Task: estimate the DFT-LDA result for ReMoWSe9 [P3m1].
Answer: formation energy 0.26 eV atom⁻¹